Computed values

monoclinic hafnium oxide, substitutional As impurity at the Hf site (As_Hf), net spin 1 μB at charge -4 and 0 μB at charge -5; DD-r2SCAN (remark: it has rearranged away from the named sites; one charge is never the lowest (negative U)); ΔQ (-4/-5) 3.44 amu^½ Å; ΔR_max between charge states -4 and -5 0.19 Å
pristine AlN(10-10), recoil ejection of N from the surface, kick 25° from the outward normal at a random open azimuth to the N atom, which has 3 N-Al bonds to the surface and is outermost, 0.93 nm² cell at 0 K, one trajectory after a recoil of 10.47 eV; r2SCAN molecular dynamics; local magnetic moment in the atomic spheres of the N at 5.4 fs 0.00 μB; local magnetic moment in the atomic spheres of the N at 10.84 fs 0.00 μB; local magnetic moment in the atomic spheres of the N at 18.17 fs 1.21 μB; local magnetic moment in the atomic spheres of the N at 27.54 fs 1.48 μB; local magnetic moment in the atomic spheres of the N at 38.91 fs 1.68 μB; local magnetic moment in the atomic spheres of the N at 54.6 fs 1.82 μB
peroxide defect formed by hole self-trapping (charge state +2) in amorphous In-Ga-Zn-O (In:Ga:Zn = 5:1:6), on atoms within a few Å of an O site at the top of the valence band, originally bonded to Zn at 1.96 Å, Zn at 1.98 Å, Zn at 2.00 Å, In at 2.15 Å, Fermi level at the conduction band minimum, against the perfect film; HSE06 (relaxed in HSE06) (remark: a learned potential made the glass; not checked against measurements, and a related check on crystals missed; one site in one model); defect formation energy E^f[X^q] for q = +2 2.88 eV
monoclinic gallium oxide, Ga monovacancy (V_Ga), on the Ga site with 4 O neighbours at a mean 1.84 Å, net spin 1 μB at charge -2 and 0 μB at charge -3, in a metastable form at charge -3; HSE06 hybrid DFT (remark: one charge is never the lowest (negative U); an unsure charge correction; the host also self-traps holes; from an extrapolated curve; such barriers missed their lab check, and real ones can be far lower); classical barrier to hole trapping by the defect in charge state -3, from configuration-coordinate curves 0.31 eV
the second transition state in the aqueous cleavage of the Si-N bond of Si(OH)3-NHBH2 (a cluster model of SiBN) by HF2⁻, 3 further explicit waters, etchant at 1 mol/L, associative path; at this point: H transfer; B3LYP-D4/C-PCM; length of the Si–N bond to the leaving group 1.910 Å; abs(ν_imag) 570 cm⁻¹
non-crystalline In–Ga–Zn oxide with [In]:[Ga]:[Zn] = 2:1:2, O atom (neighbours Ga at 1.85 Å (which has 4 O), Zn at 1.99 Å (5 O), In at 2.19 Å (6 O)), defect-free, quenched sample 3, 1 eV broadening, energy scale calibrated to ZnO's measured peak; r2SCAN with a full core hole (remark: such values missed their lab check; a learned potential made the glass); O K-edge absorption onset at a cross section of 0.25 Mb 531.93 eV; E_centroid (O K-edge XAS, 528–548 eV) 538.43 eV; O K-edge XANES peak energy (peak 1 of 3) 536.1 eV; energy of the 2nd of 3 peaks in the O K-edge XANES 538.6 eV; photon energy at the 3rd of 3 O K-edge absorption maxima 544.6 eV
H/Cu(110) with 2.8 H atoms nm⁻² adsorbed on the originally clean surface, 0.72 nm² cell; r2SCAN+rVV10 (remark: from a provisional projection); average H–Cu ICOHP of added H bonded to 3 Cu -1.31 eV; average covalent bond order ICOBI between H and Cu for newly added H bonded to 3 Cu 0.17
wurtzite GaN (P63mc), As migration by the interstitial mechanism, path: the lowest for long-range travel within one plane, charge +3; r2SCAN meta-GGA (remark: not checked against measurements); migration barrier Em 0.98 eV
gaseous Sc(SH)2, name: bis(sulfanyl)scandium; B2GP-PLYP-D3(BJ)//ωB97X-D3(BJ) (remark: not checked against measurements); vertical IE 7.08 eV; adiabatic ionization potential 6.67 eV; vertical electron affinity EA_v 1.38 eV; adiabatic electron affinity (AEA) 1.47 eV; anion VDE 1.49 eV
Ca6Ag16N (Im-3m), r2SCAN structure; HSE06 hybrid DFT; ρ₀λ product (constant mean free path approximation) 25.4 ×10⁻¹⁶ Ω m²
H2O2 on hydroxylated anatase TiO2(001) with 4.7 terminal OH per nm², coverage 0.78 per nm², intact; HSE06-D3//r2SCAN+rVV10 (remark: not checked against measurements; the real surface's reconstruction is left out); adsorption energy, defined as E(adsorbate/surface) − E(surface) − E(free adsorbate) -0.64 eV
silicon, Ge–H defect pair (Ge_Si–H_i), charge -1, C3v symmetry; PBEsol at r2SCAN's lattice; defect bond length d_H-Si from a single-k-point calculation in the 64-site supercell 1.672 Å